[PBEsol] scandium trialuminide (Pm-3m, #221), randomly distributed substitutional Ti on Sc sites, concentration 12% on the scandium sublattice, 2.9 per 100 sites overall: typical Ti–Ti NN distance = 5.10 angstrom, typical dNN(Ti→Sc) = 4.05 angstrom, typical dNN(Ti→Al) = 2.82 angstrom, typical Sc–Sc NN distance = 4.04 angstrom, typical dNN(Sc→Al) = 2.86 angstrom, typical Al–Al NN distance = 2.86 angstrom
[PBEsol] titanium trialuminide (I4/mmm, #139), disorder due to antisite defects, D0₂₂, order parameter η = 0.50, η = 1 for full order and 0 for a random solution, moments initially aligned (remark: a cell changed shape, which a film might not allow; relaxed without spin): typical Ti–Ti NN distance = 2.83 angstrom, typical dNN(Ti→Al) = 2.73 angstrom, typical Al–Al NN distance = 2.76 angstrom